DFT results

With r2SCAN meta-GGA, we obtain for Ba2InAl4Ge3 in P-4m2 an interband ε_2 averaged over 800–2500 nm of 27.
Calculations on monoclinic HfTa2Sn in P2_1/m, no. 11 with r2SCAN meta-GGA yield an interband ε_2 averaged over 800–2500 nm of 32.
With r2SCAN meta-GGA, we obtain for orthorhombic TaWPd6 in Pmm2, no. 25 an interband ε_2 averaged over 800–2500 nm of 30.
Calculations on HfTi2 in P-62m with r2SCAN meta-GGA yield an interband ε_2 averaged over 800–2500 nm of 40.